Task: estimate the rev-vdW-DF2 result for lone lead atom on a free-standing one-layer 1H-TaS<sub>2</sub> membrane with one missing S atom in the top face (remark: the same calculation in r2SCAN+rVV10 missed its lab check).
Answer: binding energy at the most stable site, relative to the free atom (positive = bound) 3.48 eV, transition-state energy for penetration relative to the free atom 2.32 eV, energy at the most stable site relative to bulk Pb -0.33 eV, E<sub>f</sub> of the penetration transition state (μ_Pb = bulk Pb) 5.47 eV, energy at the most stable site relative to an adatom on the pristine sheet 0.30 eV and energy change from an adatom on the pristine sheet to the transition state for crossing the sheet 6.10 eV